Simulation summary

When a defect pair of a Zn monovacancy and a Zn monovacancy in zincblende ZnSe [F-43m, no. 216] (defect charge of -2) is calculated with r²SCAN (remark: such values missed their lab check, which had only other elements), the Zn 2p initial-state CLS (binding-energy scale, perfect-crystal reference) of one atom at a distance of 6.3 Å from the defect centre is 0.14 eV.